Simulation summary

1. Pd(AsF6)2 (P-1, #2), (0 1 -2) face, terminated by a half-occupied layer of F, with a half-occupied layer of F, a half-occupied layer of PdAs2, a half-occupied layer of F, a half-occupied layer of F and 2 F beneath: r²SCAN+rVV10 E − E_VBM of occupied surface states 0.24 eV, offset of the empty surface band minimum below the bulk CBM 0.57 eV, mean tensile surface stress (τ_11 + τ_22)/2 0.1 N/m
2. rutile titanium dioxide, Cu_i diffusion, 1+ charge state: CCSD(T) embedded in RPA+ (remark: this method missed its lab check) energy barrier to migration along [0 0 1] 0.18 eV